{"compound": "rutile GeO2", "space_group": "P42/mnm", "system": "Hg on Ge's site, net spin 2 μB at charge 0 and 1 μB at charge -1", "method": "HSE06 hybrid DFT", "configuration-coordinate difference ΔQ between the q = 0 and q = -1 equilibrium geometries [amu^½ Å]": 1.02, "maximum displacement of any atom between the q = 0 and q = -1 geometries [Å]": 0.10}